Simulation summary

r²SCAN+SOC predicts that Ag₂AlBaTe₄ (space group I4̄2m, No. 121) (remark: doubtful: it includes the strain energy of another functional's geometry) has a heat of formation of -0.7 eV per atom.
r²SCAN+rVV10 predicts that B₂FePt (space group Amm2, No. 38) has a net magnetic moment μ of 0.4 μB/atom.
MACE-MPA-0 (machine-learned potential) gives O₁₀Sn₃Sr₄ (space group I4/mmm, No. 139) (under biaxial strain of +0.8% in the (100) plane) an elastic strain energy of 1.610 meV atom⁻¹ and an average in-plane stress (tensile positive) of 2.187 GPa.
BLYP predicts that BaAlCuS3 (space group Cmcm) has a calculated electronic band gap of 0.8 eV.
PET-OMAD-S (machine-learned potential) predicts that Sc₅SiTe₄ (space group I4/m, No. 87) (under biaxial strain of +1.5% in the (001) plane) has an atomic volume of 24 Å3/atom.
DFT (PBEsol) predicts that Ce₃NZn (space group P4/mmm, No. 123) has an atomic volume of 20 Å3/atom.
r²SCANh predicts that C18H10Cl2O2Te2 (space group P-1) has a calculated smallest direct gap of 1.519 eV.
HSEsol predicts that GeNi₂Si₃Ti₄ (space group Amm2, No. 38) (in the unit cell of Ti₄Pd₂Si₃Ge) has a density of states N(E) averaged over approximately EF ± 0.2 eV of 0.322 states/eV per atom.
DFT (PBEsol) gives Al₂Cu₂PtRh (space group Fmm2, No. 42) a density of states N(E) averaged over approximately EF ± 0.2 eV of 0.537 states/eV per atom.
DFT (r2SCAN) predicts that Fe₄Ge₄Hf₂Nb (space group Immm, No. 71) has a calculated electronic band gap of 0.0 eV.
DFT (r2SCAN) gives Co₄Si (space group I4/m, No. 87) (ferromagnetically ordered) a calculated electronic band gap of 0.0 eV.
SOGGA gives BrClCrFIn (space group Pmm2, No. 25) ((001)-layered antiferromagnetic order) (remark: doubtful: it includes the strain energy of another functional's geometry) an energy relative to the FM-initialized state of 113.8 meV per Cr atom.